Within PBEsol, the (10-10) surface of Ge3Si (P63mc) (3.4 Å film, hydrogen-capped) is found to have an electron affinity χ of 3.2 eV.
As measured, AlN (P63mc) has an electron affinity of 1.9 eV. Within HSE06, AlN(112̄0) surface (9.3 Å thick layer) is found to have an electron affinity χ of 2.5 eV.
Within r2SCAN+D3(BJ), 2H-SiC(112̄0) surface (9.3 Å film with H-terminated surfaces) is found to have an electron affinity χ of 2.0 eV.
The (11-20) surface of InGaAsSb (P3m1) (8.6 Å film) was studied in PBE+D3, where its electron affinity χ equals 3.8 eV.